DFT results

MnI2 (space group P-3m1) by optB86b-vdW -> density 5.22 g/cm³, energy above competing phases -129 meV/atom [measured: density = 5.01 g/cm³]
kesterite Cu2CdGeSe4 (space group I-4) by r2SCAN meta-GGA -> bulk modulus 63 GPa